DFT results

We ran r2SCAN+rVV10 on triclinic S5 Sb2 Si1 [P-1, No. 2] and found that its magnetic moment per atom is 0.00 μ_B/atom.
We ran r2SCAN+U on La2VO5 [P21/m] and found that its magnetic moment per atom is 0.00 μ_B/atom.